{"compound": "the reaction H2* → 2 H* on Ir(111) precovered with 7.8 CH per nm²", "system": "1.03 nm² cell", "method": "RPBE//rev-vdW-DF2", "remark": "not checked against measurements", "ΔE_rxn (species adsorbed separately) [eV]": -0.28}
{"compound": "amorphous HfO2 surface with an OH density of 6.7 nm⁻²", "system": "reaction CH3O3S* + H* → MeSO3H at a full inhibitor layer of methanesulfonic acid (bound by MeSO3H + OH* → CH3SO3* + H2O; 4.2 per nm²), 1.19 nm² surface unit cell", "method": "ωB97M-V//r2SCAN+rVV10", "remark": "r2SCAN+rVV10 missed its lab check on layers' densities and losses; one patch of a glass that a learned potential made", "ΔE_rxn (separated products) [eV]": 2.52}
{"compound": "pristine Ru(0001)", "system": "reaction triazole → C2H3N3* (with its ring open; triazole = 1,2,4-triazole), 1.01 nm² surface unit cell", "method": "optB88-vdW//r2SCAN+rVV10", "remark": "not checked against measurements", "energy change from isolated reactants to adsorbed products, surface annealed [eV]": -3.00}
{"compound": "pristine Mo(110)", "system": "reaction AlMe2(OiPr) → C5H12AlO* + H* (by C-H scission; AlMe2(OiPr) = isopropoxodimethylaluminium), 1.12 nm² surface unit cell", "method": "rev-vdW-DF2//r2SCAN+rVV10", "remark": "not checked against measurements; other bonds change too", "reaction energy from the separated reactants to the adsorbed products [eV]": -3.39}
{"compound": "a-SiO2 with 4.1 F/nm²", "system": "reaction F* + RuO4 → RuO4F* (bound by one of its O in the place of that F), 1.45 nm² surface unit cell", "method": "ωB97M-V//r2SCAN+rVV10", "remark": "not checked against measurements; its electronic state is in doubt; one patch of a glass that a learned potential made; the product is barely a minimum; the slab has a lower form", "reaction energy from the separated reactants to the adsorbed products [eV]": 1.16}
{"compound": "the reaction Rh(MeCp)(chd)* + O* → Rh(cyclo[CH2CHCHCHCHCH])(MeCp)* + OH* on Rh(111)", "system": "chd: 1,3-cyclohexadiene", "method": "RPBE//rev-vdW-DF2", "remark": "this method puts whole depositions too far uphill", "ΔE_rxn (species adsorbed separately) [eV]": -0.61}
{"compound": "W(CH2)* → W* + CH2* step on silicon-terminated tetragonal WSi2(112)", "method": "rev-vdW-DF2", "remark": "this method puts whole depositions too far uphill; the surface itself rearranges", "ΔE_rxn (species adsorbed separately) [eV]": 0.44}
{"compound": "W native oxide, modeled as a-WO3 with 4.1 OH/nm²", "system": "reaction EtOH → OEt* + H* (by O-H scission; EtOH = ethanol), 1.46 nm² surface unit cell", "method": "optB88-vdW//r2SCAN+rVV10", "remark": "not checked against measurements; one patch of a glass that a learned potential made", "reaction energy from the separated reactants to the adsorbed products [eV]": -0.70}